DFT results

When the (11-20) surface of LiBa2AgP2 (space group P-6m2) (8.9 Å film) is calculated with PBEsol, the electron affinity (EA) is 2.34 eV.
We ran HSE06 on a two-dimensional structure of ScInS₃ and found that its electron affinity (EA) is 4.09 eV.
We ran HSE06 on the (110) surface of Ag2O3 (space group Fdd2) (16.2 Å film) and found that its electron affinity (EA) is 6.13 eV.
When the (010) surface of InAl4P4As (space group Imm2) (7.9 Å film) is calculated with r2SCAN+D4, the electron affinity (EA) is 4.18 eV.
When the (100) LiVF₆ surface (space group C2/m) (11.3 Å slab) is calculated with LAK, the electron affinity (EA) is 7.02 eV.
When the (100) surface of CdSeO4 (space group Pmn21) (13.1 Å film) is calculated with HSE06@PBE, the electron affinity (EA) is 5.26 eV.
We ran PBEsol on the (11-20) surface of RbNbCl6 (space group R-3m) (4.8 Å film) and found that its electron affinity (EA) is 5.04 eV.
When the (11-20) surface of SrNiTeO6 (space group P312) (10.0 Å film) is calculated with r2SCAN+rVV10 (remark: doubtful: the cells may be in different spin or electronic states, so their differences needn't come from the stated change), the electron affinity (EA) is 5.86 eV.
When the (110) Cs₂MnCl₆ surface (space group Fm3̄m) (3.6 Å slab) is calculated with WC, the electron affinity (EA) is 4.64 eV.
When the (112̄0) Ga₃B₂NP₄ surface (space group R3m) (6.9 Å slab) is calculated with HSE06, the electron affinity (EA) is 4.11 eV.
When the (010) surface of Sc4GaN5 (space group Immm) (6.7 Å film) is calculated with PBEsol, the electron affinity (EA) is 3.35 eV.
We ran r2SCAN+rVV10 on a two-dimensional structure of ordered In₀.₅Ga₀.₅S₀.₅Te₀.₅ (space group P3̄m1) (1 ML) (remark: doubtful) and found that its electron affinity (EA) is 4.81 eV.
We ran LDA on the (112̄0) Ca₂NH surface (space group R3̄m) (14.1 Å slab) and found that its electron affinity (EA) is 1.85 eV.
When a (010)-cut slab of HCdOF (thickness ≈ 11 Å, indices referred to the ordered cell) is calculated with r2SCAN, the electron affinity (EA) is 4.44 eV.
We ran r2SCAN+rVV10 on the (112̄0) Mg₂NiO₃ surface (space group P3̄m1) (7.5 Å slab) and found that its electron affinity (EA) is 3.50 eV.
When a Cd_{Ga} center in a sheet of GaSF (site fraction 1/12) is calculated with r2SCAN (remark: doubtful), the electron affinity (EA) is 8.49 eV.